B2GP-PLYP-D3(BJ)//ωB97X-D3(BJ) run on electron-induced dipolar dissociation of gaseous CuCl(PF3) into Cl⁻ and Cu(PF3)⁺ (remark: not checked against measurements) finished: Eth (thermochemical, 0 K) = 7.96 eV
RPBE ΔSCF on r2SCAN+rVV10 geometries run on Mo(110), with half a layer of O in threefold hollows (2×1), Cl atom (bonded to Hf, and to Mo of the surface) of intact adsorbed HfCl4, coverage 0.89 per nm² (remark: not checked against measurements; at best metastable, as a reacted form is lower) finished: Cl 2p3/2 CLS vs. Hf-bonded Cl in gas-phase HfCl4 (WF of the adsorbate-free surface added) = -2.15 eV
HSE06 run on wurtzite AlN with Mg on 8.33% of the cation sites and O on 8.33% of the anion sites, stress-free, one quasi-random Al44Mg4N44O4 cell finished: longitudinal wave velocity along the c axis at constant electric displacement = 10.78 km/s
HISS run on Si vacancy with added 2 H near the interface of SiO2 on 4H-SiC(11-20), 2.3 Å into the 4H-SiC from interface 1 (remark: one site in one model; the defect moves or rebonds away from this site; a broken-symmetry spin state; not checked against measurements) finished: EB (positive = exothermic binding) from 2 atomic H, same charge 0 on both sides of the reaction = 7.48 eV, binding energy (positive if bound) relative to 2 free H atoms (Fermi level at the VBM of 4H-SiC) = 4.05 eV, binding energy (positive if bound) relative to 2 free H atoms (Fermi level at mid-gap of 4H-SiC) = 7.15 eV
r2SCAN-D4//ωB97X-D3(BJ) run on reaction (CH2SiH3)2(g) → SiH3CH2CH2(g) + SiH3(g), parent molecule: 1,4-disilabutane (remark: not checked against measurements) finished: energy required to break the bond at T = 0 K = 3.16 eV
r2SCAN with semicore states run on amorphous indium zinc oxide with an atomic In:Zn ratio of 5:1, 60 In atoms, defect-free, quenched sample 1 (remark: such values missed their lab check, which had only other elements; a learned potential made the glass) finished: average absolute nuclear quadrupole coupling constant C_Q of ¹¹⁵In across all sites = 226 MHz, magnitude of the ¹¹⁵In quadrupole coupling constant C_Q averaged over the 3 atoms with 4 O nearest neighbors = 233 MHz, magnitude of the ¹¹⁵In quadrupole coupling constant C_Q averaged over the 19 atoms with 5 O nearest neighbors = 247 MHz, magnitude of the ¹¹⁵In quadrupole coupling constant C_Q averaged over the 38 atoms with 6 O nearest neighbors = 216 MHz
r2SCAN+rVV10 run on a-HfO2 (6.7 OH/nm²), reaction C4H4N* + H* → pyrrole at a full inhibitor layer of pyrrole (bound by pyrrole + OH* → C4H4N* + H2O; 3.3 per nm²), 1.19 nm² cell (remark: one patch of a glass that a learned potential made) finished: dTS(H–N) of the bond formed in the reaction = 1.26 angstrom, dTS(O–H) of the bond cleaved in the reaction = 1.24 angstrom, dTS(N–Hf) of the bond cleaved in the reaction = 2.38 angstrom, lower bound for the imaginary normal-mode frequency of the first-order saddle point = 851 1/cm, ZPE correction to the barrier = -0.12 eV
r2SCAN ΔSCF run on monoclinic HfO2(010) between TiN(001) electrodes with 3.7 more O per nm², O atom (bonded to 3 Hf at 2.00 to 2.13 Å; 2.8 Å from the defect's centre; 4.2 Å into the monoclinic HfO2(010) from the electrode's outer plane) at F on O's site (2.0 Å into the monoclinic HfO2(010) from the electrode's outer plane) in a stack (remark: atoms' shifts narrowly missed their lab check; one small model of the interface; the oxide's binding energies are probably too high) finished: O 1s binding energy relative to the Fermi level, calibrated to one measured line = 530.82 eV
binary-encounter-Bethe (BEB) theory on Hartree-Fock orbitals with an ωB97M-V threshold run on gaseous AlMe2(SiCl3), name: dimethyl(trichlorosilyl)aluminium (remark: not checked against measurements) finished: total ionization cross section at an incident electron energy of 10 eV = 0.0998 Å², total ionization cross section at an incident electron energy of 12 eV = 0.549 Å², total ionization cross section at an incident electron energy of 15 eV = 2.42 Å², total ionization cross section at an incident electron energy of 20 eV = 7.65 Å², total ionization cross section at an incident electron energy of 30 eV = 14.5 Å², total ionization cross section at an incident electron energy of 50 eV = 19.8 Å²
r²SCAN run on zinc-blende AlAs (F-43m), C on As's site next to a vacancy of As, in its lowest form at each charge (remark: not checked against measurements) finished: algebraically smallest eigenvalue of Pij, the elastic dipole tensor, in the +2 charge state with EF at the valence-band edge (positive if the crystal expands) = -7.8 eV, P2 (principal elastic dipole components ordered P1 ≤ P2 ≤ P3, positive = expansive), q = +2, EF = E_VBM = -7.0 eV, elastic dipole tensor, max. principal value (q = +2, EF at VBM, > 0 for expansion) = -2.6 eV
RPBE//rev-vdW-DF2 run on CH3OH adsorbed on Rh(111) precovered with 7.0 Cl per nm², 1.01 nm² cell (remark: the same calculation in rev-vdW-DF2 missed its lab check on clean surfaces) finished: adsorbate binding energy (negative = attractive) = 0.41 eV, ΔE_ads relative to the clean surface (positive = weaker adsorption) = 0.44 eV
LAK + Boltzmann transport with a constant relaxation time run on CaPtSb (Pnma), r2SCAN structure, axes b < a < c (remark: the same calculation in r2SCAN missed its lab check on Hall coefficients for a constant mean free path; a component's sign depends on the scattering that is assumed; so anisotropic that a polycrystal's value can lie far from the mean) finished: ordinary low-field Hall coefficient RH for B ∥ a at 295 K (negative for electrons) = 8.30 ×10⁻¹⁰ m³/C, normal Hall coefficient at 295 K (low field along b, negative for n-type conduction) = 0.869 ×10⁻¹⁰ m³/C, ordinary weak-field Hall coefficient at 295 K with the field along the c axis (negative for electron-like carriers) = 4.58 ×10⁻¹⁰ m³/C, orientationally averaged weak-field ordinary Hall coefficient at 295 K = 4.58 ×10⁻¹⁰ m³/C
r2SCAN+rVV10//rev-vdW-DF2 run on CH2C(C)CO* dissociation into CH2CC* and CO* on Ru(10-15) (remark: the same calculation in rev-vdW-DF2 missed its lab check) finished: Ea from the adsorbed reactant = 0.30 eV
r²SCAN run on GaN (wurtzite), Sc content 41.7% of cation sites, (0001) film at -1% biaxial strain, one quasi-random Ga28Sc20N48 cell, uniform polarization reversal through the layered hexagonal structure finished: spontaneous polarization Ps (half the switched charge along c) = 117.3 μC cm⁻²
PBE0-D3(BJ) run on gas-phase reaction Ru(thd)2(CO)2 → Ru(thd)(CO)2 + thd, thd: 2,2,6,6-tetramethyl-3,5-heptanedionato finished: shortest Ru-O bond to the ligand that leaves, measured in the reactant before dissociation = 2.039 angstrom, d_max(Ru-O) to the leaving ligand in the reactant = 2.049 angstrom, total Wiberg-Mayer bond index to the leaving ligand = 0.73, Bader charge of the leaving ligand in the reactant = -0.59 e, unrelaxed electronic dissociation energy = 477 kJ/mol
scalar-relativistic r2SCAN run on neutral He atom interacting with a neutral Sc atom in vacuum, lowest electronic state found finished: highest occupied molecular orbital energy at a separation of 0.6 Å = -2.90 eV, highest occupied molecular orbital energy at a separation of 0.7 Å = -2.62 eV, highest occupied molecular orbital energy at a separation of 0.8 Å = -4.12 eV, highest occupied molecular orbital energy at a separation of 0.9 Å = -4.01 eV, highest occupied molecular orbital energy at a separation of 1 Å = -3.91 eV, highest occupied molecular orbital energy at a separation of 1.1 Å = -3.83 eV
LAK on r2SCAN geometries run on amorphous In-Ga-Zn oxide (In:Ga:Zn = 1:2:1), Ga atom (bonded to 4 O; 2.53 Å from the defect) at interstitial H (charge -1; as a hydroxyl; nearest metals Ga at 2.5 Å, Ga at 2.6 Å, Ga at 2.6 Å, In at 2.7 Å and Ga at 3.4 Å) (remark: such values missed their lab check; a learned potential made the glass; metals trap two of the electrons, and in HSE06 such forms are almost never as stable as charge +1; includes a lasting rearrangement of the glass) finished: C_Q (e²qQ/h) of ⁷¹Ga = -16.2 MHz
ωB97M-V//ωB97X-D3(BJ) run on gas-phase dissociative ionization e⁻ + MePO3H2 → CH2P(O)(OH)2⁺ (rearranged) + H + 2 e⁻, parent molecule: methylphosphonic acid (remark: not checked against measurements) finished: Eth (thermochemical, 0 K) = 12.55 eV
HSE06 run on α-quartz SiO2 (P3221), niobium on the silicon site, charge -1, spin 1, about C2 symmetry, nucleus: Si with 4 O at 1.58 to 1.63 Å, 3.2 Å from the atom with the most spin, mean of 2 alike (remark: the isotropic part lacks core polarization) finished: smallest-magnitude principal value of the ²⁹Si hyperfine tensor = -8.02 MHz, ²⁹Si principal hyperfine coupling constant (intermediate in magnitude) = -8.51 MHz, largest-magnitude principal value of the ²⁹Si hyperfine tensor = -10.5 MHz
transition-state theory on r2SCAN+rVV10 run on β-Si3N4(0001) surface terminated with 6.0 OH nm⁻² and 6.0 NH nm⁻², reaction N-H* + RuO4 → N-RuO3(OH)*, 1.50 nm² cell, gas at 10 Pa (remark: this method missed its lab check on sticking probabilities; a lower path may exist; the slab has a lower form; with estimated vibrations) finished: log₁₀ of the Arrhenius prefactor for the surface reaction starting from the adsorbed state, in s⁻¹, at 250 °C = 12.3, log10 k_fwd (k_fwd in s⁻¹, adsorbed reactant) at 250 °C = -8.4
scalar-relativistic r2SCAN run on an isolated pair of neutral Mn and Re atoms, lowest electronic state found, the interaction energy over the bare nuclei's repulsion (remark: not checked against measurements; lacks spin-orbit coupling, which matters here) finished: screening function χ at an internuclear separation of 1.6 Å = 0.000155, screening function χ at an internuclear separation of 1.8 Å = 4.09e-06, screening function χ at an internuclear separation of 2 Å = -4.5e-05, screening function χ at an internuclear separation of 2.2 Å = -8.46e-05
r²SCAN run on ZrN (Fm-3m) (remark: not checked against measurements) finished: bulk Sharvin conductance per unit area in the [001] direction at 300 K = 1.05 ×10¹⁵ S/m²
r2SCAN+rVV10 run on 1T-HfS2 (P-3m1), chlorine in an interstitial position finished: nearest-neighbor Cl-Hf distance (charge state -1) = 2.54 angstrom
transition-state theory on optB88-vdW//r2SCAN+rVV10 run on bare W(110), bis(tert-butylimido)bis(dimethylamido)molybdenum adsorbed on a full inhibitor layer of acetic acid (bound by AcOH → C2H3O2* + ½ H2; 7.4 per nm²), less one molecule per cell,, 1.48 nm² cell (remark: not checked against measurements; with estimated vibrations) finished: lg(k_des/s⁻¹), molecular desorption, T = 150 °C = 11.3, lg(k_des/s⁻¹), molecular desorption, T = 250 °C = 12.9